First-principles data

r2SCAN on PBEsol geometries predicts that Zr_Ru at a basal <a>-type edge dislocation in Ru (P6₃/mmc) (1/3⟨11-20⟩(0001) slip system, line direction ξ = ⟨1-100⟩, 1 defect per 9.3 Å of line length) (remark: this method missed its lab check in other metals) has a binding energy to the dislocation (positive if they attract) of 2.20 eV.
HSE06 on r2SCAN geometries predicts that interstitial S at the Frank partial of interstitial type in Si (Fd-3m) (Burgers vector 1/3⟨111⟩, line along ⟨110⟩, fault plane (111), core structure: 5/7 ring, with every atom fourfold, one defect per 15.4 Å of line) (remark: the same calculation in r2SCAN missed its lab check) has a binding energy to the dislocation (positive if they attract, charge 0) of 2.22 eV.
r2SCAN on PBEsol geometries predicts that nickel replacing tungsten at the pure screw (1/2)⟨111⟩ dislocation in W (Im3̄m) (b = 1/2⟨111⟩, line direction ⟨111⟩, defect spacing of 8.2 Å along the line) (remark: this method missed its lab check) has a binding energy to the dislocation (positive if they attract) of 1.07 eV.
DFT (PBEsol) predicts that B interstitial at the 60° 1/2⟨110⟩ dislocation in Cu (Fm3̄m) (Burgers vector b = 1/2⟨110⟩, ξ = ⟨110⟩, glide on (111), linear defect density of 1 per 7.6 Å) (remark: the same calculation in r2SCAN missed its lab check) has a binding energy to the dislocation (positive if they attract) of 0.80 eV.